Calculated properties

Task: estimate the RPBE result for Al diffusion along the Σ11 (113)[1-10] symmetric tilt grain boundary in bcc Mo (remark: the same calculation in r2SCAN missed its lab check).
Answer: segregation energy from its most stable site in bulk Mo (negative if bound) -0.38 eV

Q: What does RPBE give for P diffusion along the coincidence interface of Mo(001) with TiN(001) (surface cell ratio 8:9, misorientation 45°, ε1 = -0.7% and ε2 = -0.7% in TiN) (remark: the same calculation in r2SCAN missed its lab check; an idealized interface)?
A: The segregation energy from its most stable site in bulk Mo (negative if bound) is -2.41 eV.